First-principles data

## GaZr₃CN [P3̄m1]
r2SCAN results
N(E_F): 0.36 per eV per atom

## SrCr3(BO3)4 [R32]
r²SCAN+U results
N(E_F): 0.29 per eV per atom

## Cr₃Fr₂Se₆ [C2/m]
r²SCAN+rVV10 results
N(E_F): 0.32 per eV per atom

## Sc8FeBi2 [Immm]
r2SCAN results
N(E_F): 0.74 per eV per atom

## ScNi2Sn [P63/mmc]
r2SCAN results
N(E_F): 0.57 per eV per atom

## Ga₈Pt₃Ca₃ [Immm]
r2SCAN results
N(E_F): 0.31 per eV per atom

## Pd₂SrSb [R3̄m]
r2SCAN results
N(E_F): 0.44 per eV per atom

## CaBaF₅ [Pmmm]
r2SCAN results
N(E_F): 0.57 per eV per atom

## La2YPt2AgIn3 [Amm2]
r2SCAN results
N(E_F): 0.47 per eV per atom

## Au₂PtHf [Pmmn]
r2SCAN results
N(E_F): 0.38 per eV per atom

## Al₃CuMg [Pnma]
r2SCAN results
N(E_F): 0.26 per eV per atom

## ordered EuGe₀.₇₅Si₀.₂₅ [Pmm2]
r2SCAN results
N(E_F): 0.79 per eV per atom

## TiTeSe [C2/m]
r²SCAN+rVV10 results
N(E_F): 0.26 per eV per atom

## V₁₀Si₆C [P3̄1m]
r2SCAN results
N(E_F): 0.71 per eV per atom

## TiCo4Ga [F-43m]
r2SCAN results
N(E_F): 1.36 per eV per atom

## ScBiS₂ [C2/c]
r²SCAN+rVV10 results
N(E_F): 0.13 per eV per atom

## VNbTa₁₄ [Cmmm]
r2SCAN results
N(E_F): 1.16 per eV per atom

## Sn₂Ir₂Sr [I4/mmm]
r2SCAN results
N(E_F): 0.64 per eV per atom

## AgPt₂PdSc₄ [R3̄m]
r2SCAN results
N(E_F): 0.56 per eV per atom

## RuCo₂Nb [P4/mmm]
r2SCAN results
N(E_F): 0.58 per eV per atom

## CeAl2 [Fd-3m]
r2SCAN results
N(E_F): 1.00 per eV per atom

## CaNiAs [P63/mmc]
r2SCAN results
N(E_F): 0.63 per eV per atom

## SrMn2C2 [I4/mmm]
r2SCAN results
N(E_F): 0.26 per eV per atom

## BaNiIrP2 [I-4m2]
r2SCAN results
N(E_F): 0.67 per eV per atom

## Y3Pd4Ga2 [C2/m]
r2SCAN results
N(E_F): 0.65 per eV per atom

## VTaB₄ [Immm]
r2SCAN results
N(E_F): 0.25 per eV per atom

## PdCoSr₂O₆ [P1̄]
r²SCAN+U results
N(E_F): 0.76 per eV per atom

## ThCoI [P3̄m1]
r²SCAN+rVV10 results
N(E_F): 0.24 per eV per atom

## ZnPt₉La₂ [Cmmm]
r2SCAN results
N(E_F): 0.43 per eV per atom

## NpLaSr₂P₄ [P2/m]
r²SCAN+rVV10 results
N(E_F): 0.23 per eV per atom

## CrNi [P4/mmm]
r2SCAN results
N(E_F): 0.80 per eV per atom

## Pt₃Ru₃V₂ [Pmmm]
r2SCAN results
N(E_F): 0.48 per eV per atom